{"formula": "Ag₂Ba₃", "sg": "R3̄, rhombohedral", "case": "uniaxial [112̄0] strain of +1%", "xc": "DFT (PBEsol)", "lattice constant a [angstrom]": 10.33, "unit-cell parameter c [angstrom]": 18.94, "ρ [g/cm^3]": 5.330, "average nearest-neighbor distance ⟨dNN⟩ [angstrom]": 3.228, "smallest first-neighbour distance of barium [angstrom]": 3.364, "longest center-to-vertex distance in the Ba coordination polyhedron [angstrom]": 4.049}
{"formula": "Ga₂AlN₃", "sg": "Imm2, orthorhombic", "case": "biaxial ε∥ = +0.5%, (001) plane", "xc": "rev-vdW-DF2", "energy relative to the unstrained structure [meV/atom]": 0.392, "average in-plane stress (tensile positive) [GPa]": 1.283}
{"formula": "Co₄RuSi₁₀", "sg": "R3̄m, rhombohedral", "case": "uniaxial [0001] strain of -3%", "xc": "PET-OMat-S (machine-learned potential)", "mean atomic volume [A^3/atom]": 13}
{"formula": "WHfO₄", "sg": "Pc, monoclinic", "case": "uniaxial [001] strain of +3%", "xc": "DFT (PBEsol)", "computed band gap Eg [eV]": 0.0}
{"formula": "WZrS2Se2", "sg": "P3m1", "xc": "rev-vdW-DF2", "ρ [g/cm^3]": 6.424, "average nearest-neighbor distance ⟨dNN⟩ [angstrom]": 2.536, "lattice constant a [angstrom]": 3.497, "unit-cell parameter c [angstrom]": 12.13, "average Zr-site bond length (6 nearest neighbors) [angstrom]": 2.596}
{"formula": "InScY₂N₄", "sg": "R3m, rhombohedral", "case": "-4.5% equibiaxial strain in (0001), other strain components zero", "xc": "DFT (PBEsol)", "average electron effective mass [m₀]": 0.32}
{"formula": "Ge₃C", "sg": "R3m, rhombohedral", "xc": "DFT (LDA)", "heat of formation [eV/atom]": 0.6}
{"formula": "ordered Sn₀.₀₆₂₅Ge₀.₁₈₇₅Si₀.₇₅", "sg": "R3m, rhombohedral", "case": "+1.5% equibiaxial strain in (0001), other strain components zero", "xc": "GFN1-xTB (tight binding)", "remark": "doubtful: the gap is so narrow that the bands may be crossed or inverted", "computed band gap Eg [eV]": 0.0}